Simulation summary

Within SevenNet-0 (machine-learned potential), AgSnTa6 in Pm-3 is found to have a volume of 18.6 Å³/atom.